r2SCAN predicts that x-C2S has an electron DOS effective mass of 0.52 mₑ, a 300 K effective density of conduction-band states NC of 9.4e+18 cm^-3, an energy of the next conduction band above the lowest one of 1.05 eV, a hole effective mass mh* of 16 mₑ, a valence band DOS mass of 17 mₑ and a 300 K effective density of valence-band states NV of 1.7e+21 cm^-3.